Crystal & Case & Method & Average low-frequency dielectric constant at constant strain & Lowest principal clamped static permittivity ε^S & Intermediate principal value of the clamped static dielectric tensor & Greatest principal value of the static relative permittivity tensor at zero strain change \\
\hline
m-Hf$_{0.5}$Zr$_{0.5}$O$_2$ (space group P21/c) with substitutional Y at 6.25% of cation sites and Cl at 3.12% of anion sites & no applied stress, one SQS realization with cell contents Hf$_{15}$Zr$_{15}$Y$_2$O$_{62}$Cl$_2$ & DFT (PBEsol) & 19.8 & 16.6 & 20.8 & 22.0 \\